DFT results

compound; symmetry; theory; remark; energy of mixing from PtTe2 and TiTe2 in the P-3m1 structure [meV/atom]
TiPtTe4; No. 12; PBE+D3(BJ); doubtful: the cell and its end members may not have kept one structure; 122.0